Computed values

formula & space group & case & method & result \\
\hline
orthorhombic ZnFe$_{4}$B$_{4}$Si & Cmmm & ferromagnetic order & LAK & magnetization M 0.61 μ_B/atom \\
L12-ordered Ni$_{3}$Co & - & - & PET-OMat-S (machine-learned potential) & average volume per atom 10.8 Å^3/atom \\
tetragonal NaNbO3 & P4/mbm & +2% biaxial strain in the (110) plane, other dimensions held & DFT-PBE & average nearest-neighbor distance 2.129 Å; min. Na–1NN distance 2.618 Å; maximum distance from Na to its first-shell neighbors 3.080 Å \\
Mn6InGaN2 & P4/mmm & -1.5% biaxial strain in the (001) plane & MACE-MPA-0 (machine-learned potential) & E(ε) − E(0) 3.977 meV/atom; direction-averaged in-plane stress σ$_{ip}$ (positive for tension) -3.702 GPa \\